Computed values

monoclinic Ba6BiS2I3 (space group C2/m); r2SCAN+rVV10; DOS at the Fermi level (SOC included) 0.39 per eV per atom
YMg2Au4Sn (space group R-3m); DFT (r2SCAN); mean Y Bader volume 15.1 Å³; mean Mg Bader volume 6.3 Å³; mean Au Bader volume 28.5 Å³; mean Sn Bader volume 21.2 Å³
rhombohedral Tl2DyGaI6 (space group R3); r2SCAN+rVV10; average electron effective mass 1.20 m0
tetragonal Sr4Ag2O (space group I4/mmm); DFT (r2SCAN); Fermi-level DOS projected onto Sr 4d orbitals (per eV per Sr atom) 0.39; Fermi-level DOS projected onto Ag 4d orbitals (per eV per Ag atom) 0.015; Fermi-level DOS projected onto O 2p orbitals (per eV per O atom) 0.034
tetragonal NbVCrRu (space group P4mm); DFT (r2SCAN); Fermi-level DOS projected onto Nb 4d orbitals (per eV per Nb atom) 0.38; Fermi-level DOS projected onto V 3d orbitals (per eV per V atom) 0.66; Fermi-level DOS projected onto Cr 3d orbitals (per eV per Cr atom) 0.50; Fermi-level DOS projected onto Ru 4d orbitals (per eV per Ru atom) 0.39
BaIn2As2 (space group R-3m); r2SCAN+rVV10; average Bader charge of Ba 1.30 e; average Bader charge of In 0.56 e; average Bader charge of As -1.21 e
orthorhombic calcium thiosilicate (Ca2SiS4) (space group Ama2); DFT (r2SCAN); C44 22.7 GPa; C55 19.0 GPa; C66 18.8 GPa
monoclinic Zr4Al2S (space group C2/m); DFT (r2SCAN); mean ε2 over 800–2500 nm (interband only, no Drude term) 27